Task: estimate the r2SCAN result for Fr₂KYBr₆ (space group Fm-3m, #225) (remark: doubtful).
Answer: mh* (harmonic average over directions) 1.846 m_e